Simulation summary

[HSEsol] Ni6SnTeSe (I4mm), (100) surface, 7.4 Å film: calculated band gap = 0.00 eV
[HSE03] CoPd5 (Cmmm): calculated band gap = 0.00 eV
[HISS] Nb-V-W compound Nb5VW4 (P4/mmm): calculated band gap = 0.00 eV
[DFT-HSE06] YNbN2O (Ima2): calculated band gap = 2.17 eV
[HSE06@PBE] cadmium selenate (Pmn2_1), (1 0 0)-oriented surface, film 6.6 angstroms in thickness: calculated band gap = 4.14 eV
[DFT-HSE06] Zr-Ru-Ir-Al compound ZrRuIrAl (F-43m), (1 1 0)-oriented surface, film 6.6 angstroms in thickness: calculated band gap = 0.00 eV
[DFT-r2SCAN] Rb2MoCl4Br2 (I4/mmm) (remark: doubtful: the gap is so narrow that the bands may be crossed or inverted): calculated band gap = 0.14 eV
[DFT-r2SCAN] Pt-Al compound Pt8Al, slab cut parallel to the (100) plane, t_film ≈ 8 Å, surface ∥ parent {110}_cubic, outermost Pt → Pd: calculated band gap = 0.00 eV
[DFT-r2SCAN] Sc5S6 (C2/m): calculated band gap = 0.00 eV
[DFT-HSE06] Mn-Au-Ag compound MnAu2Ag (I-4m2), (1 0 0)-oriented surface, film 8.0 angstroms in thickness: calculated band gap = 0.00 eV
[DFT-PBEsol] half-Heusler ZrNiGe, (1 1 0)-oriented surface, film 6.2 angstroms in thickness: calculated band gap = 0.00 eV
[optB88-vdW+U] Li3AgO4 (lithium silver oxide) (Pmmm): calculated band gap = 0.00 eV